First-principles data

ZrCo3B2 (R-3m, No. 166); DFT (r2SCAN); mean Zr Bader volume 12.2 Å3; mean Co Bader volume 10.8 Å3; mean B Bader volume 7.8 Å3
RbHg5Br11 (C2/m); r²SCAN+rVV10; mean Rb Bader volume 29.3 Å3; mean Hg Bader volume 23.7 Å3; mean Br Bader volume 35.1 Å3